{"formula": "amorphous In-Ga-O with In:Ga = 1:2", "case": "Ga atom (bonded to 4 O; 3.71 Å from the defect) at an O vacancy (charge 0; the missing O was bonded to 1 In and 2 Ga; nearest metals Ga at 1.6 Å, Ga at 1.7 Å, In at 2.2 Å, In at 3.3 Å and Ga at 3.5 Å)", "xc": "HSE06 on r2SCAN geometries", "remark": "such values missed their lab check; a learned potential made the glass", "quadrupole interaction constant C_Q of the ⁷¹Ga nucleus [MHz]": -11.1}
{"formula": "interstitial Sn in amorphous AlN", "case": "charge state q = +1, electron chemical potential at midgap, average over the cells' most stable sites", "xc": "r2SCAN+rVV10 on r2SCAN geometries", "remark": "not checked against measurements; a learned potential made the glass; the glass settled further in some cells", "formation energy with μ_Sn = E(bulk Sn) [eV]": 2.40, "solution energy (atomic Sn reference) [eV]": -0.99}